DFT results

| formula | space group | case | method | result | experiment |
|---|---|---|---|---|---|
| HgPH$_3$ | P2$_1$/m, monoclinic | - | HISS+SOC | onset of strong absorption (10 per μm) 2.668 eV; reflectance at 589 nm 19.18 %; refractive index at 589 nm 2.558; extinction coefficient at 589 nm 0.000; refractive index at 193 nm 1.346; extinction coefficient at 193 nm 0.929 | - |
| perovskite KTaO$_3$ | - | - | LDA | onset of strong absorption (10 per μm) 2.936 eV; reflectance at 589 nm 17.81 %; refractive index at 589 nm 2.461; extinction coefficient at 589 nm 0.000; refractive index at 193 nm 0.716; extinction coefficient at 193 nm 1.040 | refractive index = 2.24 (cubic perovskite, at 633 nm, 298 K) |
| Cu$_4$In$_4$Se$_7$S | Imm2, orthorhombic | - | B3LYP | onset of strong absorption (10 per μm) 2.234 eV; reflectance at 589 nm 25.55 %; refractive index at 589 nm 2.982; extinction coefficient at 589 nm 0.406; refractive index at 193 nm 2.564; extinction coefficient at 193 nm 1.679 | - |
| WTeO$_6$ | R$\bar{3}$, rhombohedral | - | PBEsol | onset of strong absorption (10 per μm) 2.614 eV; reflectance at 589 nm 24.29 %; refractive index at 589 nm 2.944; extinction coefficient at 589 nm 0.004; refractive index at 193 nm 1.136; extinction coefficient at 193 nm 0.932 | - |
| strontium bismuth oxide SrBi$_2$O$_6$ | P$\bar{3}$1m, trigonal | - | TASK | onset of strong absorption (10 per μm) 3.147 eV; reflectance at 589 nm 12.41 %; refractive index at 589 nm 2.087; extinction coefficient at 589 nm 0.000; refractive index at 193 nm 2.023; extinction coefficient at 193 nm 0.698 | - |
| copper silver titanium telluride CuAg$_3$TiTe$_4$ | I222, orthorhombic | - | r2SCAN | onset of strong absorption (10 per μm) 1.611 eV; reflectance at 589 nm 41.07 %; refractive index at 589 nm 3.518; extinction coefficient at 589 nm 1.863; refractive index at 193 nm 1.832; extinction coefficient at 193 nm 1.894 | - |
| WTe$_3$O$_{12}$ | R$\bar{3}$, rhombohedral | - | HSE06 | onset of strong absorption (10 per μm) 4.090 eV; reflectance at 589 nm 14.27 %; refractive index at 589 nm 2.214; extinction coefficient at 589 nm 0.000; refractive index at 193 nm 1.766; extinction coefficient at 193 nm 1.155 | - |
| ordered Ge$_{1.5}$Si$_{1.5}$N$_4$ | P$\bar{6}$, hexagonal | Pb substituting for Ge (PbGe), 1 out of 6 | PBEsol | onset of strong absorption (10 per μm) 3.693 eV; reflectance at 589 nm 17.02 %; refractive index at 589 nm 2.405; extinction coefficient at 589 nm 0.000; refractive index at 193 nm 2.632; extinction coefficient at 193 nm 0.967 | - |
| GeS2 | P42/nmc | - | MVS | onset of strong absorption (10 per μm) 4.279 eV; reflectance at 589 nm 18.17 %; refractive index at 589 nm 2.486; refractive index at 193 nm 2.903 | GeS2 (amorphous): refractive index = 2.1635 (at 532 nm) |
| lead cadmium tin selenide PbCdSnSe$_3$ | C2, monoclinic | - | r2SCANh | onset of strong absorption (10 per μm) 1.718 eV; reflectance at 589 nm 45.66 %; refractive index at 589 nm 4.888; extinction coefficient at 589 nm 1.146; refractive index at 193 nm 1.167; extinction coefficient at 193 nm 1.715 | - |
| Li$_3$VS$_3$Se | R3m, rhombohedral | - | PBEsol | onset of strong absorption (10 per μm) 2.195 eV; reflectance at 589 nm 26.06 %; refractive index at 589 nm 3.081; extinction coefficient at 589 nm 0.115; refractive index at 193 nm 1.748; extinction coefficient at 193 nm 0.512 | - |
| nickel cadmium fluoride NiCdF$_6$ | R$\bar{3}$, rhombohedral | Zn substituting for Cd (ZnCd), 1 out of 4 | vdW-DF2 | onset of strong absorption (10 per μm) 1.667 eV; reflectance at 589 nm 25.62 %; refractive index at 589 nm 2.342; extinction coefficient at 589 nm 1.194; refractive index at 193 nm 1.246; extinction coefficient at 193 nm 0.407 | - |